Formula	Symmetry	Case	Method	Remark	Result
amorphous InGaZnO4 slab bearing 6.9 OH per square nanometer of surface	-	band of the O-H stretch of weakly hydrogen-bonded OH bonded to Ga and In (one mode per cell) at the reacting site after the step O-H* + Si(OEt)4 → O-Si(OEt)3* + EtOH, 1.2 nm² per periodic cell	GGA-PBEsol	not checked against measurements; one small patch, and a learned potential made the glass; the product may have lower forms; rough, from few k-points	IR intensity per cell summed over both in-plane directions 180 km/mol
aqueous conversion of [Cu(C4H4O5)(H2O)3]⁻ (roughly seesaw, singlet, ligand bound by 1 carboxyl O, protonated at alcohol O) to [Cu(C4H4O5)(H2O)]⁻ (T-shaped, singlet, ligand bound by 1 alcohol OH and 1 carboxyl O, protonated at coordinated alcohol O)	-	balanced by liquid water; ligand, in any protonation state: L-malate	r2SCAN-D4/SMD//B3LYP-D4 with no outer waters	not checked against measurements	change in standard Gibbs free energy at 25 °C -4.7 kJ mol⁻¹
Ni2Al3	P-3m1, trigonal	He diffusing interstitially	r2SCAN+rVV10 on rescaled r2SCAN geometries	not checked against measurements	diffusion barrier in the (001) plane without zero-point correction 2.45 eV; activation energy for migration in the (001) plane including r2SCAN zero-point energy 2.40 eV
isolated Ti adatom on Ru(0001) under 1.5% biaxial tensile strain	-	-	r2SCAN+rVV10	-	shortest distance to an Ru atom at the transition state of the lowest-barrier hop 2.31 angstrom; h_TS of the easiest hop (zero at the clean surface's outermost atom) 1.75 angstrom; Bader charge at the transition state for the most favourable hop 1.11 e; magnitude of the adatom's Hirshfeld magnetic moment (spin only) at the easiest hop's transition state 0.00 Bohr magnetons
GaN	-	Al–P defect pair (Al_Ga–P_N), total magnetization (μB): 1 for q = +1, 0 for q = 0	HSE06	the pair isn't bound at some charges	ΔQ (+1/0) 1.26 amu^½ Å; ΔR_max between charge states +1 and 0 0.07 angstrom
a-Ga2O3	-	O atom (bonded to 3 Ga at 1.85 to 1.95 Å) (the 3rd highest in coupling of 4 such), melt-quench model no. 7, without defects	r2SCAN with semicore states	such values missed their lab check; a learned potential made the glass	¹⁷O C_Q 5.47 MHz
niobium substituted for one silicon atom 1.4 Å beneath the silicon-terminated (011) surface of RhSi with the MnP-type structure	-	indexed with b < a < c	RPBE on rescaled rev-vdW-DF2 geometries	the same calculation in rev-vdW-DF2 missed its lab check on pure metals; a whole plane shifted sideways, so it may depend on the slab's size	substitution energy of Nb for Si relative to bulk Nb and bulk Si 2.03 eV
amorphous oxide of In and Zn in the atomic ratio 1:2	-	O atom (of a hydroxyl; neighbours Zn at 2.03 Å (which has 5 O), Zn at 2.05 Å (4 O), In at 2.26 Å (6 O); H at 0.969 Å; 0.97 Å from the defect) at interstitial H (charge +1; as a hydroxyl; nearest metals Zn at 2.4 Å, Zn at 2.4 Å, Zn at 2.5 Å, Zn at 2.6 Å and In at 2.8 Å)	r2SCAN with half a core hole	such values missed their lab check; a learned potential made the glass	O K-edge absorption onset shift relative to the same atom without the defect 1.86 eV; O K-edge absorption centroid shift relative to the same atom without the defect 1.24 eV
amorphous oxide of Ga and Zn in the atomic ratio 1:1	-	Zn atom (bonded to 4 O; 3.88 Å from the defect) at an O vacancy with one H 2.2 Å away (charge -1; as H on metal; the missing O was bonded to 1 Ga and 3 Zn; the metals nearest to the vacant site are Zn at 1.5 Å, Zn at 1.9 Å, Zn at 2.1 Å, Ga at 2.3 Å and Ga at 3.4 Å)	r²SCAN	such values missed their lab check; a learned potential made the glass; the structure isn't a minimum in HSE06; metals trap two of the electrons	⁶⁷Zn quadrupolar coupling constant C_Q 14.4 MHz; asymmetry η_Q of the quadrupole coupling tensor 0.28
TaN	P-6m2, hexagonal	(01-12) cleavage, WC-type structure, cut between atomic planes 0.42 Å apart, with N outermost on one side and Ta on the other, reconstructed in a cell of 2.94 × 11.69 Å	r2SCAN+rVV10 on r2SCAN geometries	not checked against measurements; r2SCAN probably overstates the clean faces' magnetism	Griffith work of fracture after relaxation (both fracture surfaces together, lowest-energy structure identified by r2SCAN) 7.20 J m⁻²
hexagonal La2O3	-	Y–Y defect pair (Y_La–Y_La), charge +1, spin 1/2, about Cs symmetry, nucleus: La with 7 O at 2.31 to 3.07 Å, 3.07 Å from the atom with the most spin, mean of 2 alike	DD-PBE0 on HSE06 geometries	-	Voronoi atomic spin population ρ 0.002 electrons
O-vacancy center plus extra H in the near-interface region of the SiO2/Si(001) structure	-	Si side of interface 1, d = 0.3 Å	HSE06	one site in one model; its depth differs with its charge; this method missed its lab check	energy of the +1/0 charge transition level above the valence-band maximum of silicon 0.71 eV; energy of the 0/-1 charge transition level above the valence-band maximum of silicon 0.97 eV
amorphous oxide of In and Zn in the atomic ratio 1:3	-	Zn atom (bonded to 4 O; 2.95 Å from the defect) at an O vacancy with one H 3.7 Å away (charge -1; as H on metal; the missing O was bonded to 4 Zn; the metals nearest to the vacant site are Zn at 1.3 Å, Zn at 1.7 Å, Zn at 1.7 Å, Zn at 2.8 Å and In at 3.3 Å)	r²SCAN	not checked against measurements; a learned potential made the glass; it may ionize in a larger cell; metals trap two of the electrons, and in HSE06 such forms are almost never as stable as charge +1; includes a lasting rearrangement of the glass; without the cell's charged background, about 0.2 eV higher per unit of positive charge; with the core hole its sign may differ	initial-state Zn 1s core-level shift (CLS) from the mean Zn binding energy in the defect-free film -0.37 eV; ΔE_B(Zn 1s, initial state) with respect to the same site in the defect-free cell -0.07 eV
the gas-phase ligand exchange Rh(C2H4)2(acac) + SiH3N(CH3)2 → Rh(N(CH3)2)(C2H4)2 + SiH3OC(CH3)(CHC(CH3)(O))	-	acac: acetylacetonate	ωB97X-D3(BJ)	-	molar entropy of the transition structure for elementary step 1 of 2 on the singlet PES relative to the separated reactants (298 K, 1 bar) -225.8 J/(mol K); zero-point energy contribution to the transition-state enthalpy relative to the separated reactants (singlet pathway, step 1 of 2) 10.9 kJ mol⁻¹
amorphous multicomponent oxide with In, Ga and Zn cations in a mole ratio of 2:1:1	-	O atom (neighbours Ga at 1.90 Å (which has 4 O), In at 2.11 Å (5 O), In at 2.21 Å (6 O), Zn at 2.25 Å (5 O); 3.72 Å from the defect) at an O vacancy (charge 0; the missing O was bonded to 2 In, 1 Ga and 1 Zn; nearest metals Ga at 2.2 Å, Zn at 2.2 Å, In at 2.3 Å, In at 2.6 Å and In at 3.0 Å), convolved with a 1 eV broadening function, energies calibrated on the observed peak of ZnO	r2SCAN with half a core hole	not checked against measurements; a learned potential made the glass; includes a lasting rearrangement of the glass	cross section at the 1st of 3 maxima in the O K-edge NEXAFS spectrum 1.13 Mb; oxygen K-edge photoabsorption cross section at peak 2 of 3 1.20 Mb; σ_abs at the 3rd of 3 O K-edge peaks 0.59 Mb
alpha-Al2O3	R-3c	Ge on Al's site next to Zr on Al's site, charge -1, spin 1/2, about C3 symmetry, nucleus: O with 4 Al at 1.86 to 1.98 Å, 3.03 Å from the atom with the most spin, mean of 3 alike	HSE06	-	¹⁷O principal hyperfine coupling constant (smallest in magnitude) -16.1 MHz; oxygen-17 hyperfine interaction tensor eigenvalue with the middle absolute value -16.1 MHz; ¹⁷O A-tensor eigenvalue of largest magnitude -22.9 MHz; core-polarization contribution to the ¹⁷O isotropic hyperfine coupling constant 1.30 MHz
amorphous multicomponent oxide with In, Ga and Zn cations in a mole ratio of 1:2:1	-	Ga atom (neighbours O at 1.86, 1.87 and 1.90 Å; H at 1.56 Å; nearest metal Ga at 2.99 Å; 1.56 Å from the defect) at interstitial H (charge -1; as H on metal; nearest metals Ga at 1.6 Å, Zn at 2.2 Å, Zn at 2.6 Å, Ga at 3.1 Å and Ga at 3.2 Å)	HSE06 ΔSCF on r2SCAN geometries	not checked against measurements; a learned potential made the glass; usually not the lowest form at this charge; includes a lasting rearrangement of the glass; without the cell's charged background, about 0.2 eV higher per unit of positive charge	ΔBE(Ga 2p) relative to the Ga mean in the defect-free film -0.21 eV
α-quartz SiO2(10-10) with 7.6 vicinal silanols per nm²	-	etch step (*O)3Si(OH) + HF(g) + NH3(g) → (*O)3SiF + H2O(g) + NH3(g) (HF replacing OH, with NH3 as the proton's relay), 1.31 nm² cell	rev-vdW-DF2//r2SCAN+rVV10	r2SCAN+rVV10 missed its lab check on barriers; a higher saddle may lie on the way; a proton is already shared or passed in the adsorbed state; the saddle covers only a later part of the step	activation barrier relative to the adsorbed reactants 1.26 eV; effective activation energy E_a,eff (largest rise from any state to any subsequent state, desorption included) 1.84 eV
gaseous Co(vtms)(CO)2(NO)⁺	-	doublet, cation of: dicarbonyl(nitrosyl)(vinyltrimethylsilane)cobalt	ωB97X-D3(BJ)	-	q_Hirshfeld(Co) 0.18 e; Hirshfeld charge on the vinyltrimethylsilane ligand 0.32 e; minimum Hirshfeld charge on a single CO ligand 0.17 e; most positive Hirshfeld fragment charge of any coordinated CO 0.18 e; Hirshfeld charge on the nitrosyl ligand 0.16 e; spin population (Hirshfeld) of the cobalt atom 1.73
dissociation of adsorbed CH3OH into adsorbed CH3O and H on CO-precovered Ir(111) (3.9 CO per nm²)	-	slab cell with a surface area of 1.03 nm²	RPBE//rev-vdW-DF2	the reactant is unbound in this method, so this means little	barrier height from the adsorbed reactant to the transition state 0.89 eV
4H-SiC	P63mc, hexagonal	B–vacancy defect pair (B_C–V_Si), Si on h and C on k, m = 1 μB at charge 0, m = 2 μB at charge -1, q = 0 in a metastable configuration	DD-r2SCAN	the same atoms are lower as another defect; may be a broken-symmetry spin state; such values missed their lab check	classical (Franck-Condon) emission energy for radiative electron capture at charge 0 1.96 eV; vertical photoionization energy for electron emission from charge state -1 2.53 eV; vertical emission energy for radiative hole capture at charge state -1 0.98 eV; Franck-Condon photoionization energy for hole release from charge 0 1.54 eV
rutile SnO2	P42/mnm, tetragonal	S-for-O substitution, M_tot = 0 μ_B at q = +2, M_tot = 1 μ_B at q = +1, metastable state at q = +2	DD-r2SCAN	one charge is never the lowest (negative U); a lower electronic state was found; from an extrapolated curve; such values missed their lab check	E_rel (q = +1, from the q = +2 geometry) 3.15 eV
V_O defect in amorphous In-Ga-Zn oxide, In/Ga/Zn = 1/3/6	-	154-atom supercell, sample 6	HSE06 (relaxed in HSE06) + transition-state theory with r2SCAN prefactors	a learned potential made the glass; not checked against measurements; corrected for the glass's own relaxation	log10 of the defect diffusivity in cm²/s, charge +2, 100 °C -21.4
Pt adatom on Pt(111), ε_biax = +1.5%	-	-	transition-state theory on PBEsol	not checked against measurements	hopping rate per path in the easiest direction at 25 °C 2e+06 s⁻¹; hopping rate per path in the easiest direction at 100 °C 3.3e+07 s⁻¹; hopping rate per path in the easiest direction at 250 °C 8e+08 s⁻¹; hopping rate per path in the easiest direction at 400 °C 4.7e+09 s⁻¹